First-principles data

film of IrO2 (100) on Hf5Ge3 (10-10) by r²SCAN+rVV10 → work of separation 5.81 J/m², shortest distance across 2.03 Å, contact potential 2.49 eV
film of hexagonal C (0001) on hexagonal La (0001) by r²SCAN+rVV10 → work of separation 1.25 J/m², shortest distance across 2.71 Å, contact potential 0.95 eV